Computed values

Within DFT (PBEsol), TlSe-type KInS2 (on the lattice of TlInS2) is found to have a hole mass (harmonic mean over directions) of 0.980 m_e.
A sheet of PbSnAs2 was studied in DFT (PBEsol), where its mean in-plane Young's modulus of the sheet equals 52.52 N/m.
half-Heusler TiPtGe (F-43m) (+2.4% uniaxial strain along [001]) was studied in DFT (PBEsol), where its volume equals 17.4 Å³/atom.
Within PET-MAD-S 1.6 (machine-learned potential), rock-salt LiCl (Fm-3m) (+2% biaxial strain in the (001) plane) is found to have a lowest optical phonon at the zone centre (negative if imaginary) of 141.9 cm⁻¹.
Within DFT (LDA), TiSi7C8 (P3m1) (-4.5% biaxial strain in the (0001) plane) (remark: doubtful: the gap is so narrow that the bands may be inverted) is found to have a hole mass (harmonic mean over directions) of 0.858 m_e.
YHf2Ta (Pmm2) (-1.6% biaxial strain in the (001) plane) was studied in DFT (PBE), where its calculated band gap equals 0.00 eV.
Within DFT (PBE), TiNbO4 (No. 65) is found to have a density of 4.992 g/cm³, a mean distance to the nearest neighbour of 2.004 Å, a lattice constant a of 6.685 Å, a lattice constant b of 6.826 Å, a lattice constant c of 2.986 Å and a mean distance from the Ti site to its 6 nearest neighbours of 1.997 Å.
β-SbO2 (C2/c) was studied in hybrid DFT (HSE06), where its calculated band gap equals 3.41 eV. Measurements on SbO2 (phase not stated) find an optical gap of 2.95 eV (UV spectroscopy).
Nb2Ti3N5 (I4/mmm) (on the lattice of Hf2Ti3N5) was studied in DFT (r2SCAN), where its density of states within about 0.2 eV of the Fermi level equals 0.450 states/eV per atom.
Within DFT (PBEsol), Sr2ZrTiO6 (No. 38) (at 8 GPa) is found to have a lattice constant a of 7.848 Å, a lattice constant b of 5.638 Å, a lattice constant c of 5.667 Å, a density of 5.435 g/cm³, a mean distance to the nearest neighbour of 2.053 Å and a shortest distance from Sr to its first shell of neighbours of 2.618 Å.
Within DFT (r2SCAN), Sb2I2F11 (C2) is found to have a density of states within about 0.4 eV of the Fermi level of 0.145 states/eV per atom.
HfTiV2O8 (Cmm2) was studied in AM05, where its volume equals 10.6 Å³/atom.
CrWN2 (No. 194) was studied in DFT (PBE) (remark: doubtful), where its volume equals 9.3 Å³/atom.
Within PET-MAD-S 1.6 (machine-learned potential), NaSr2AsI2 (P-6m2) is found to have a lowest optical phonon at the zone centre (negative if imaginary) of 33.86 cm⁻¹.
Al2PCl (No. 166) was studied in DFT (PBE), where its volume equals 19.8 Å³/atom.
Within DFT (PBEsol), RbNaH2O2 (No. 6) (-3% uniaxial strain along [001]) is found to have a volume of 15.3 Å³/atom.
Be5Au (F-43m) was studied in DFT (r2SCAN), where its density of states within about 0.2 eV of the Fermi level equals 0.146 states/eV per atom.
Within DFT (PBEsol), a sheet of HfSe3 is found to have a lowest optical phonon at the zone centre (negative if imaginary) of 38.34 cm⁻¹.
In2GaAlO6 (No. 187) was studied in SevenNet-l3i5+D3(BJ) (machine-learned potential), where its elastic constant C44 equals 97.76 GPa, its Poisson's ratio (Hill average) equals 0.310, its longitudinal speed of sound in a polycrystal equals 6.763 km/s, its transverse speed of sound in a polycrystal equals 3.551 km/s and its elastic Debye temperature equals 525.0 K.
MgCdSe2 (No. 156) was studied in PBE0@PBE, where its calculated smallest direct gap equals 2.811 eV.
Ni3Sn4 (No. 12) (at 6 GPa) was studied in WC, where its density of states within about 0.2 eV of the Fermi level equals 0.403 states/eV per atom.
TaRu3 (No. 221) (on the lattice of TaCo3) was studied in DFT (PBE) (remark: without LO-TO splitting), where its highest zone-center phonon equals 329 cm-1.
Within TPSS, Cs2ZrBr3I3 (R3m) is found to have a formation energy of -1.60 eV/atom.
Within PET-OMat-S (machine-learned potential), TaSSe (P-6m2) (remark: doubtful: it includes the strain energy of another functional's geometry) is found to have a formation energy of -0.91 eV/atom.